[GGA-PBEsol] NaLiTlPO4 [I-4, No. 82] (remark: doubtful): orientationally averaged effective hole mass (harmonic average) = 1.093 m_0
[DD-RSH-CAM] CoSeCl [C2/m, No. 12]: computed minimum vertical band gap = 2.749 eV